1. pristine Ir(111), surface Ir atom (bonded to 9 Ir, and to Cl of the adsorbate; 0.1 Å above the adsorbate-free surface's top heavy atom; one of 2 alike) beside intact adsorbed HfCl4, coverage 0.98 per nm²: r2SCAN ΔSCF on r2SCAN+rVV10 geometries (remark: its lab check passed, but had no case like this) Ir 4f7/2 core-level binding energy relative to EF (calibrated against one experimental peak) 60.57 eV, Ir 4f7/2 CLS relative to the substrate component -0.24 eV, Ir 4f7/2 core-level shift excluding final-state screening, relative to the same line of the substrate -0.27 eV, relaxation contribution to the Ir 4f7/2 chemical shift with respect to the substrate peak 0.03 eV